Simulation summary

## Ti2NbAl9 intermetallic (space group #12)
DFT (PBE) results
electronic density of states near the Fermi level (within about 0.4 eV): 0.353 states/eV per atom

## bismuth ruthenium scandium oxide Bi2RuScO6 (space group #146), Sn at the Bi position (site 1 of 2), 1 in 6
DFT (PBEsol) results
remark: doubtful
electronic density of states near the Fermi level (within about 0.4 eV): 0.389 states/eV per atom
spin polarization P close to the Fermi level: -66.39 %

## molybdenum tungsten silicide MoWSi4 (space group #65)
DFT (PBEsol) results
electronic density of states near the Fermi level (within about 0.4 eV): 0.124 states/eV per atom

## hafnium tantalum niobium carbide HfTa2Nb2C5 (space group #8), neutral C-site vacancy (site 5 of 5), 30-atom cell
DFT (PBEsol) results
electronic density of states near the Fermi level (within about 0.4 eV): 0.342 states/eV per atom

## zirconium titanium oxide ZrTiO2 (space group #150)
r2SCAN+rVV10 results
electronic density of states near the Fermi level (within about 0.4 eV): 0.127 states/eV per atom

## NbWS2Te2 (space group #187)
DFT-LDA results
electronic density of states near the Fermi level (within about 0.4 eV): 0.512 states/eV per atom

## Mo4Se3Te5 (space group Pm), In substituting for Mo (site 4 of 4), 25% In
PBE+D3(BJ) results
electronic density of states near the Fermi level (within about 0.4 eV): 0.493 states/eV per atom

## TiSSe (space group #164)
PBE+D3(BJ) results
electronic density of states near the Fermi level (within about 0.4 eV): 0.291 states/eV per atom

## GeSb2Te4 (space group #166), neutral Sb-site vacancy, 28-atom cell
DFT (r2SCAN) results
electronic density of states near the Fermi level (within about 0.4 eV): 0.457 states/eV per atom

## Sn2GeSi (space group #25)
DFT (PBEsol) results
electronic density of states near the Fermi level (within about 0.4 eV): 0.107 states/eV per atom
G_H: 32.16 GPa
aggregate Young's modulus Y (VRH): 81.11 GPa
polycrystalline Poisson's ratio ν (Hill average): 0.261
empirically estimated Vickers hardness: 4.856 GPa

## sodium scandium bismuth antimonide NaScBi2Sb2 (space group #38)
DFT (r2SCAN) results
electronic density of states near the Fermi level (within about 0.4 eV): 0.368 states/eV per atom

## gallium niobium selenide GaNb4Se8 (space group #216), neutral Nb-site vacancy, 26-atom cell
DFT (PBE) results
electronic density of states near the Fermi level (within about 0.4 eV): 0.526 states/eV per atom

## Ga2Al3 intermetallic (space group #71), neutral interstitial H, 35-atom cell
DFT (PBEsol) results
electronic density of states near the Fermi level (within about 0.4 eV): 0.382 states/eV per atom

## NbW2MoSe8 (space group P-6m2)
GFN1-xTB (tight binding) results
electronic density of states near the Fermi level (within about 0.4 eV): 0.298 states/eV per atom

## Fe7Co intermetallic (space group #229), Pt at the Co position, 1 in 4
DFT-LDA results
electronic density of states near the Fermi level (within about 0.4 eV): 1.100 states/eV per atom
spin polarization P close to the Fermi level: 8.63 %
net spin magnetic moment per cell: 65.22 μB
highest spin moment of any atom: 2.181 μB

## PtNi3GeSi3 (space group #6), Pd at the Ni position (next to 2 Ge, 4 Ni and 4 Si), 8.33% Pd
WC results
electronic density of states near the Fermi level (within about 0.4 eV): 0.298 states/eV per atom

## TiNbAlC (space group P-3m1), neutral Ti interstitial, 32-atom cell
DFT (r2SCAN) results
electronic density of states near the Fermi level (within about 0.4 eV): 0.417 states/eV per atom

## TaWS4, Nb substituting for Ta in a sheet, 1 in 6
DFT (r2SCAN) results
electronic density of states near the Fermi level (within about 0.4 eV): 0.364 states/eV per atom

## Ru2Pt intermetallic (space group #155), Pd at the Ru position (next to 6 Pt and 6 Ru), 1 in 16
DFT (r2SCAN) results
electronic density of states near the Fermi level (within about 0.4 eV): 1.154 states/eV per atom

## C15 HfMo2, neutral interstitial C, 24-atom cell
DFT (PBEsol) results
electronic density of states near the Fermi level (within about 0.4 eV): 0.620 states/eV per atom

## hcp Al
DFT (PBEsol) results
remark: doubtful
electronic density of states near the Fermi level (within about 0.4 eV): 0.447 states/eV per atom

## WTiIr2O8 (space group Immm), neutral O vacancy (next to 1 Ir, 1 Ti and 1 W), 24-atom cell
DFT (PBE) results
electronic density of states near the Fermi level (within about 0.4 eV): 0.210 states/eV per atom

## FeCoB (space group Ima2), under +1.5% of biaxial strain in the (001) plane ({100} on the underlying tetragonal axes)
DFT (r2SCAN) results
electronic density of states near the Fermi level (within about 0.4 eV): 0.519 states/eV per atom
spin polarization P close to the Fermi level: -52.15 %
highest spin moment of any atom: 2.456 μB

## Hf2Zr2Nb2C3N3 (space group #6)
r2SCAN+rVV10 results
electronic density of states near the Fermi level (within about 0.4 eV): 0.247 states/eV per atom